Calculated properties

formula	symmetry	functional	unit-cell edge length a [Å]	lattice constant b [Å]	unit cell dimension c [Å]	theoretical density [g/cm³]	average distance from each atom to its closest neighbor [Å]
PbGeO₄	No. 65	PBE	6.707	6.851	3.178	7.821	1.972